Calculated properties

LaRuSn3 [I4mm], (100) surface, 7.1 Å film | LDA | density of states within about 0.2 eV of the Fermi energy: 0.773 states/eV per atom
trigonal Ca3Mg4Y2 [P-3m1], (10-11) face, d_slab = 12.9 Å | HSE06 | density of states within about 0.2 eV of the Fermi energy: 0.777 states/eV per atom
monoclinic Br2Cl4Cs2Hf [C2/m], (100) face, d_slab = 12.7 Å | r2SCAN+SOC (remark: doubtful: it includes the strain energy of another functional's geometry) | specific surface energy: 0.11 J/m²
6R-tantalum disulfide, Nb incorporated on the Ta sublattice (NbTa) (site 2 of 2), Nb doping level: 12.5% | LDA (remark: doubtful: the cells may differ in a second way, such as a distortion that only some of them made, so their differences needn't come from the stated change) | density of states within about 0.4 eV of the Fermi energy: 0.500 states/eV per atom
triclinic Ge3I5La6 [P-1], Te incorporated on the I sublattice (TeI) (site 2 of 3), 1/10 substitution | r²SCAN | energy of substitution: 0.71 eV
cubic CuNiZnZr [F-43m] | TM | density of states within about 0.4 eV of the Fermi energy: 0.695 states/eV per atom
orthorhombic F7FrTl2 [Cmmm] | r²SCAN | length of lattice vector a: 6.855 Å | b-axis lattice constant: 11.72 Å | unit-cell parameter c: 4.399 Å
cubic AlCoIrMn [F-43m] | SevenNet-0 (machine-learned potential) | G_VRH: 37.32 GPa | aggregate Young's modulus Y (VRH): 105.6 GPa | C11: 226.9 GPa | C12: 194.5 GPa | C44: 64.56 GPa | Poisson's ratio from the Hill-averaged bulk and shear moduli: 0.414
monoclinic CoNb2Si2 [C2/m], (010) face, d_slab = 5.5 Å | r2SCAN+rVV10 | density of states within about 0.2 eV of the Fermi energy: 0.888 states/eV per atom
rhombohedral F3LiNa2O3W [R3] | WC (remark: doubtful: it includes the strain energy of another functional's geometry) | formation energy per atom: -2.56 eV/atom
PdPtZn4, thin film exposing the (100) face, film thickness ~8 Å, plane indexed on the ordered lattice, Cd replacing the outermost Zn atoms | PBEsol | ⟨d_NN⟩: 2.677 Å | vertical distance between the top and bottom atoms: 7.211 Å | d_NN between a substituted site and the rest of the film: 2.816 Å
trigonal Co3Ge2Si [P-3m1] | PET-OMat-S (machine-learned potential) | formation energy per atom: -0.13 eV/atom
monoclinic ordered Mg0.375Cd0.125Zn0.5S [Cm], neutral Cu interstitial (Cu_i), supercell size: 32 atoms, reference: pure elements | HSE06 (remark: doubtful: it includes the strain energy of another functional's geometry) | E_f: 2.69 eV
rhombohedral AsI6Li2Tl [R-3], (11-20) face, d_slab = 10.8 Å | HSE12s | theoretical lowest direct band-gap energy E_dir: 2.519 eV
η-carbide-type Ni2OTi4, Pt incorporated on the Ni sublattice (PtNi), 1/8 substitution | HISS | net spin magnetic moment per cell: 12.81 μ_B | maximum site-projected spin moment: 0.714 μ_B
orthorhombic AsLa2N2Ni4P [Amm2] | BEEF-vdW | theoretical band gap: 0.00 eV